DFT results

| Crystal | Space group | Method | Formation energy from the elements [eV/atom] |
|---|---|---|---|
| B$_{15}$InNi$_8$O$_{32}$ | #1 | r2SCAN+U | -2.16 |
| GdKNaO$_5$Ta | #129 | r2SCAN meta-GGA | -2.97 |